First-principles data

According to r²SCAN+U, BeNiAl4O8 (Cmc2_1) has a magnetic moment per atom of 0.00 μ_B/atom.
At the r²SCAN+rVV10 level, ScIrO4 (P2_1/c) shows a magnetic moment per atom of 0.00 μ_B/atom.
According to HSE06, CdGaAlSnP4 (I-4) has a magnetic moment per atom of 0.00 μ_B/atom.
At the r2SCAN level, CuAlSi2As4 (Pmn2_1) shows a magnetic moment per atom of 0.00 μ_B/atom.
According to r²SCAN+rVV10, Cs3NaPt2Te6 (C2/m) has a magnetic moment per atom of 0.00 μ_B/atom.
At the r²SCANh level, Ag15Al8RhB8Se32 (P-4) shows a magnetic moment per atom of 0.00 μ_B/atom.
According to r²SCAN+rVV10, Ba2LuInTe5 (Cmc2_1) has a magnetic moment per atom of 0.00 μ_B/atom.
According to r²SCAN+rVV10, BiZn7O3F13 (P-1) has a magnetic moment per atom of 0.00 μ_B/atom.
According to HSE06, Ba2TaGaAs4 (I-4) has a magnetic moment per atom of 0.00 μ_B/atom.
At the r2SCAN level, Ta3Be2Si (Fd-3m) shows a magnetic moment per atom of 0.00 μ_B/atom.
According to r2SCAN, CoRh4Cd2SiB2 (P4/mbm) has a magnetic moment per atom of 0.04 μ_B/atom.
At the HSE06 level, Sc2Ga4O9 (P-3c1) shows a magnetic moment per atom of 0.00 μ_B/atom.